Computed values

(cyclopentadienyl)trimethoxohafnium adsorbed on a full inhibitor layer of (dimethylamino)trimethylsilane (bound by SiMe3(NMe2) + H* → SiC3H9* + C2H7N; 2.5 per nm²) on amorphous HfO2 surface with an OH density of 6.7 nm⁻² (surface cell area 1.19 nm², p = 10 Pa) was studied in transition-state theory on HSE06-D3(BJ)//r²SCAN+rVV10 (remark: not checked against measurements; one patch of a glass that a learned potential made; with estimated vibrations), where its log10 θ_mol,eq (fractional, non-reactive) at 250 °C equals -5.8.